First-principles data

With GGA-PBEsol, we obtain for Mg4Zn3Ga in P4/mmm a lowest optical phonon at the zone centre (negative if imaginary) of 70.94 cm⁻¹.

With PET-OMAD-S (machine-learned potential), we obtain for Au₃Ag₂ intermetallic in I4/mmm a lowest optical phonon at the zone centre (negative if imaginary) of 46.31 cm⁻¹.

Calculations on the strontium niobium oxide Sr₂NbO₄ in I4/mmm (-1% uniaxial strain along [110]) with HSE06 yield a lowest optical phonon at the zone centre (negative if imaginary) of 86.31 cm⁻¹.

Calculations on Au2GeTe3 in Imm2 with r²SCAN yield a lowest optical phonon at the zone centre (negative if imaginary) of 21.91 cm⁻¹.

Calculations on the barium nickel phosphide BaNi₂P₂ in I4/mmm (+2.4% biaxial strain in the (001) plane) with HSE12 yield a lowest optical phonon at the zone centre (negative if imaginary) of -74.53 cm⁻¹.

Calculations on TiPtZnIn intermetallic in F4̄3m with HSE06 yield a lowest optical phonon at the zone centre (negative if imaginary) of 96.94 cm⁻¹.

With MACE-MPA-0 (machine-learned potential), we obtain for Ti4PAsBiSb in P2/m (-1.5% biaxial strain in the (001) plane) a lowest optical phonon at the zone centre (negative if imaginary) of 62.39 cm⁻¹.

With HSE12+SOC, we obtain for BaPbSe2 in P63/mmc a lowest optical phonon at the zone centre (negative if imaginary) of 22.34 cm⁻¹.

With r²SCAN, we obtain for Cu₂InGaSeTe₃ in P1 (at 6 GPa) a lowest optical phonon at the zone centre (negative if imaginary) of 46.02 cm⁻¹.

Calculations on Cs₃TaS₂Se₂ in Fmm2 (+2% biaxial strain in the (001) plane, other dimensions held) with r²SCAN yield a lowest optical phonon at the zone centre (negative if imaginary) of 32.25 cm⁻¹.

With PET-OMat-S+D3(BJ) (machine-learned potential), we obtain for the beryllium zinc sulfide BeZn₂S₃ in R3m a lowest optical phonon at the zone centre (negative if imaginary) of 62.54 cm⁻¹, a mean lattice thermal conductivity at 300 K of 21.91 W/(m K), a lattice thermal conductivity across the c axis at 300 K of 23.11 W/(m K), a lattice thermal conductivity along the c axis at 300 K of 19.51 W/(m K) and a mean lattice thermal conductivity at 300 K with a single isotope of each element of 23.16 W/(m K).

Calculations on KNiF2Cl2 in P4/mmm (on the lattice of KTiF2Cl2) with GGA-PBEsol yield a lowest optical phonon at the zone centre (negative if imaginary) of 63.35 cm⁻¹.

With PET-OMat-S+D3(BJ) (machine-learned potential), we obtain for ScTaO₄ (scandium tantalate) in C2/c (-3.6% biaxial strain in the (001) plane) a lowest optical phonon at the zone centre (negative if imaginary) of 116.1 cm⁻¹.

Calculations on Cu₂GeSTeSe in P2₁ with GGA-PBEsol yield a lowest optical phonon at the zone centre (negative if imaginary) of 44.67 cm⁻¹.

Calculations on In₃P₂Sb in I4̄m2 with GGA-PBEsol yield a lowest optical phonon at the zone centre (negative if imaginary) of 39.95 cm⁻¹, a mean lattice thermal conductivity at 300 K of 12.30 W/(m K), a lattice thermal conductivity across the c axis at 300 K of 14.25 W/(m K) and a mean lattice thermal conductivity at 300 K with a single isotope of each element of 12.35 W/(m K).

With PET-OMat-S (machine-learned potential), we obtain for the strontium silver sulfide SrAg₂S₂ in P3̄m1 a lowest optical phonon at the zone centre (negative if imaginary) of 58.52 cm⁻¹.